First-principles data

When SrAl₂Te₄ [P4/nbm] (carriers: holes) is calculated with HSE06, the mh* in the lightest direction (HSE06) is 0.28 mₑ, the mh* in the heaviest direction (HSE06) is 1.11 mₑ, the assured hole density-of-states effective mass (HSE06) is 0.77 mₑ, the p-type Fermi surface complexity factor calculated with the HSE06 hybrid functional is 1.6, the assured HSE06 complexity factor for holes is 1.6 and the smallest HSE06 direct gap between the top two valence bands near the band edge is 0.10 eV. We ran HSE06 on AlSiCN [Pmc2₁] (carriers: holes) and found that its mh* in the lightest direction (HSE06) is 0.41 mₑ, its assured hole density-of-states effective mass (HSE06) is 1.22 mₑ, its p-type Fermi surface complexity factor calculated with the HSE06 hybrid functional is 1.7, its assured HSE06 complexity factor for holes is 1.7 and its smallest HSE06 direct gap between the top two valence bands near the band edge is 0.04 eV.